First-principles data

According to HSE06, rhombohedral Li<sub>3</sub>Lu<sub>3</sub>Te<sub>2</sub>O<sub>12</sub> [R3] has a theoretical minimum vertical gap between the valence and conduction bands of 5.38 eV and a crystallographic density D<sub>x</sub> of 6.65 g cm⁻³.
At the HSE06 level, trigonal Mg<sub>3</sub>As<sub>2</sub>Cl<sub>12</sub> [P3] shows a theoretical minimum vertical gap between the valence and conduction bands of 5.10 eV.
According to HSE06, monoclinic Tb<sub>3</sub>ScS<sub>6</sub> [C2/m] (remark: 4f levels left out) has a theoretical minimum vertical gap between the valence and conduction bands of 1.83 eV.
At the HSE06 level, tetragonal KBaHgBi [P4/nmm] shows a theoretical minimum vertical gap between the valence and conduction bands of 1.25 eV.